Computed values

Calculations on tetragonal La2PdAg3Sn4 in P-4m2 with DFT-r2SCAN yield a resistivity–mean free path product along the worst axis of 29.2 ×10⁻¹⁶ Ω m². Calculations on tetragonal CrCo5As in P4/mmm with r2SCAN with spin–orbit coupling yield a Cr orbital magnetic moment (spin quantization axis along c) of -0.006 Bohr magnetons and a local orbital moment on Cr for spin quantisation along the a axis of 0.001 Bohr magnetons.